Computed values

Task: estimate the PBE result for fluorite CaF2 (ε_biax = -1.5% in the (001) plane, all other strains zero).
Answer: electron effective mass 0.56 m_e